Calculated properties

LiTiPdIn (F-43m) by r2SCAN → G 57 GPa, Young's modulus (Y) 146 GPa